DFT results

[HSE06 hybrid DFT] Y9Zn2Ga intermetallic in Cmmm, orthorhombic: longitudinal sound speed in the polycrystalline material = 4.361 km/s, shear sound speed (polycrystalline) = 2.591 km/s, Debye temperature from elastic constants = 278.9 K